DFT results

| Formula | Case | Theory | Remark | Isotropic ¹¹⁵In HFCC [MHz] | Principal hyperfine parameter Aii of ¹¹⁵In (smallest in magnitude) [MHz] | Middle eigenvalue of the In-115 hyperfine matrix (ordered by magnitude) [MHz] | ¹¹⁵In A-tensor principal value (largest by absolute value) [MHz] |
|---|---|---|---|---|---|---|---|
| amorphous InGaZnO4 with a low mass density of 5.24 g cm⁻³ | In atom (neighbours O at 2.14, 2.18, 2.22, 2.23, 2.27 and 2.51 Å; nearest metal Ga at 2.97 Å; 5.29 Å from the defect) at an O vacancy (charge +1; the missing O was bonded to 1 Ga and 2 Zn; nearest metals Ga at 1.8 Å, Zn at 2.0 Å, Zn at 2.2 Å, Zn at 3.0 Å and Ga at 3.6 Å) | r2SCAN | not checked against measurements; a learned potential made the glass; this method's Ga and In couplings were 30 to 70% too small in two measured radicals; the isotropic part lacks core polarization; this form is never the stable one in HSE06 | 61.5 | 60.9 | 61.1 | 62.6 |